{"compound": "CuAu-type In0.5Ga0.5As", "system": "point defect Re_Ga, In and Ga in alternate (001) planes (the real alloy is mostly random), charge 0, atom: As with 1 Re at 2.40 Å, 1 Ga at 2.51 Å and 2 In at 2.65 Å, 2.4 Å from the defect", "method": "DFT-r2SCAN", "ground-state partial charge on arsenic from Bader analysis [e]": -0.58, "Bader charge difference Δq of As (defective minus pristine crystal) [e]": 0.11}